Formula  Space group  Case  Theory  Result
hexagonal MoNb4ScB12  P6/mmm  -  r²SCAN  heat of formation -0.73 eV per atom
tungsten aluminum boride MAB phase  -  (111) surface plane  PBEsol  surface energy γ 2.32 J m⁻²